InSbTe3 [R3m], temperature: 300, bands: hse06, doping: 19 by Boltzmann transport at a constant relaxation time (r2SCAN's bands fitted to HSE06's, with spin-orbit coupling) => Seebeck coefficient at 300 K and a hole concentration of 10¹⁹ cm⁻³ in the constant relaxation time approximation 178 μV K⁻¹, m*$_{cond}$ (10¹⁹ holes/cm³, 300 K) 0.27 m_e, hole Fermi-surface complexity factor (carrier density 10¹⁹ cm⁻³, T = 300 K) 1.7, power factor S²σ at optimal hole doping at 300 K for a relaxation time of 10 fs 3.5 μW/(cm K²), best-axis power factor S²σ at optimal hole doping at 300 K for a relaxation time of 10 fs 3.9 μW/(cm K²), p-type power factor anisotropy at 300 K (best-axis peak over worst-axis value at the same doping) 1.4
Ag$_2$ZnGeTe$_4$ [I$\bar{4}$, No. 82], temperature: 300, bands: hse06, doping: 19 by Boltzmann transport at a constant relaxation time (r2SCAN's bands fitted to HSE06's, with spin-orbit coupling) => Seebeck coefficient at 300 K and a hole concentration of 10¹⁹ cm⁻³ in the constant relaxation time approximation 193 μV K⁻¹, m*$_{cond}$ (10¹⁹ holes/cm³, 300 K) 0.37 m_e, hole Fermi-surface complexity factor (carrier density 10¹⁹ cm⁻³, T = 300 K) 1.2, power factor S²σ at optimal hole doping at 300 K for a relaxation time of 10 fs 4.5 μW/(cm K²), best-axis power factor S²σ at optimal hole doping at 300 K for a relaxation time of 10 fs 5.1 μW/(cm K²), p-type power factor anisotropy at 300 K (best-axis peak over worst-axis value at the same doping) 1.3